Task: estimate the rev-vdW-DF2 result for adsorbed CH3 on Mo(110) with preadsorbed O at 8.0 atoms/nm² (1.12 nm² cell).
Answer: shortest bond from adsorbate C to surface Mo 2.31 Å and longest C-H bond length within the adsorbate 1.12 Å